First-principles data

formula  space group  system  method  net spin moment [μ_B/atom]
LaCe2In2  Imm2  -1.6% uniaxial strain along [100]  DFT (PBEsol)  0.23